PbSb in Cmcm | r2SCAN+rVV10 | magnetization M: 0.00 μB/atom
Ta3WSiB4 in Pmmn, No. 59 | r2SCAN | ΔHf: -0.64 eV per atom
RhVO4(310) surface in I41md, No. 109 | r2SCAN+U (remark: may be polar) | surface formation energy: 1.08 J/m^2
CsGaTe2(130) surface in C2/c, No. 15 | r2SCAN | surface formation energy: 0.13 J/m^2
K2HgTe in P4/mmm | r2SCAN+rVV10, harmonic | lowest zone-centre optical mode frequency calculated with r2SCAN (negative if imaginary): 8 cm-1 | highest Γ-point phonon frequency without LO-TO splitting (r2SCAN): 146 cm-1 | lowest cell-doubling phonon frequency (r2SCAN, negative if imaginary): -13 cm-1 | largest imaginary phonon frequency (r2SCAN, given as negative, 0 if none): -13 cm-1 | maximum phonon wavenumber at the r2SCAN level: 151 cm-1
LiCaCd(BF4)F4 in I-4m2, No. 119, ion: Mn2+, site: Cd | r2SCAN+U, scaled to measurement | photoluminescence (PL) emission energy of divalent manganese from r2SCAN with a Hubbard U correction: 2.41 eV
YSi in I41/amd | r2SCAN+rVV10 | ΔHf: -0.88 eV per atom; vs experiment: YSi (Cmcm): formation enthalpy = -135 kJ/mol, or -0.698 eV/atom (298 K)
Pt2TiO6 in P42/mnm, No. 136, neutral O-site vacancy | r2SCAN | vacancy-induced change in total magnetic moment: 0.00 μ_B
Ni23Ge6Se4(010) surface in C222, No. 21 | r2SCAN+rVV10 | surface formation energy: 0.38 J/m^2
Cs3Zn3As2P in Cmcm, No. 63 | the study of doping limits (r2SCAN, against HSE06's band edges) | p-type Fermi level limit above Ev: -0.49 eV | n-type doping limit below the conduction band minimum: -0.43 eV
LiY7Ni7TiF40 in P1 | r2SCAN+U | ΔHf: -3.48 eV per atom
Pd8Be in Fm-3m, No. 225 | r2SCAN | cell volume per atom: 14.5 A^3/atom
Cd3Zn7Al4Se15 in Cm, No. 8 | r2SCAN | ΔHf: -0.84 eV per atom
Gd2MgHfO6 in P21/c, No. 14 | r2SCAN | largest atom-resolved magnetic moment: 6.85 μ_B | magnetization: 0.00 T | energy of the lowest non-ferromagnetic order relative to the ferromagnetic state: -2 meV per magnetic atom
AuCu3-type LaPb3 | r2SCAN | magnetization M: 0.00 μB/atom
Bi12MnO20(110) surface in I222, No. 23, slab: large | the study of adsorption in HSE06 (starting from r2SCAN's structures) | HSE06 adsorption energy of OH: 0.21 eV